Calculated properties

RhGaO$_3$ (space group R3m, No. 160) by r2SCAN => electronic contribution to the dielectric constant from r2SCAN 6.29
Cd$_2$Rh (space group P4/mmm, No. 123) by the learned potential PET-MAD => energy of the lowest-lying other structure found minus that of the crystal (machine-learning interatomic potential at its own optimised geometries) 33 meV per atom
Hg$_2$Pb$_2$AgO$_6$ (space group C2/m, No. 12) by r2SCAN => E$_{form}$ -0.61 eV per atom
GaPdY (space group Pnma, No. 62), wavelength: 633, thickness: 10 by PBE => smallest principal value of ħω_p 3.03 eV, R at 633 nm 58 %, quasi-static Q$_{LSPR}$ (−ε$_1$/ε$_2$) at 633 nm 0.45, lightness index L* 75, a* value 5, colour coordinate b* 7
SnAlRb (space group P4/nmm, No. 129) by r2SCAN => electron-phonon resistivity at 300 K along the direction of highest conductivity 43.08 μΩ·cm, resistivity anisotropy ρ$_{max}$/ρ$_{min}$ 139.73, ρ$_{ph}$(77 K) from Ziman's formula with r2SCAN 12.73 μΩ·cm, temperature coefficient of resistivity (TCR) due to electron-phonon scattering at 300 K, calculated with r2SCAN 0.35 % per K, Drude mean free time of electrons at 300 K from the r2SCAN functional 10.2 fs, intraband plasma energy at the r2SCAN level 2.73 eV
Ta$_2$Hg$_3$O$_2$F$_8$ (space group P1, No. 1) by HSE06 => theoretical E$_g$^dir 2.25 eV
rhombohedral GST-124 by r2SCAN+D4 => mass density 6.29 g/cm3, ΔE vs. competing phases 7 meV per atom; vs measured: density 6.467 g/cm³ (stable, layered, calculated from lattice parameters)
vacancy-ordered double perovskite cesium chlorostannate by r2SCAN+rVV10 => mass density 3.65 g/cm3, ΔE vs. competing phases -95 meV per atom, E$_{coh}$ 3.32 eV per atom